Computed values

When lanthanum yttriate (LaYO3) in Cm (+1% biaxial strain in the (001) plane) is calculated with DFT-LDA, the atomic volume is 14.8 Å^3/atom.
We ran WC on CuPt-ordered Ga0.5Al0.5As in R3m and found that its theoretical bandgap is 0.68 eV.
We ran DFT-LDA on zinc-blende GaAs in F-43m (+0.8% uniaxial strain along [110]) and found that its strain energy per atom is 0.515 meV/atom and its uniaxial stress σ (positive in tension) is 0.926 GPa.
When hexagonal close-packed nickel (+3% biaxial strain in the (0001) plane) is calculated with revPBE (remark: without LO-TO splitting), the maximum zone-center phonon frequency (no LO-TO splitting) is 308 cm^-1.